Calculated properties

Mg4Ag3Sn (R-3m) / r²SCAN / mean Bader effective charge QB of Mg 1.55 e / mean Bader effective charge QB of Ag -1.48 e / mean Bader effective charge QB of Sn -1.79 e
Ce2Cl6Rb (C2/c, monoclinic) / r²SCAN+U / mean Bader effective charge QB of Rb 0.89 e / mean Bader effective charge QB of Ce 1.88 e / mean Bader effective charge QB of Cl -0.78 e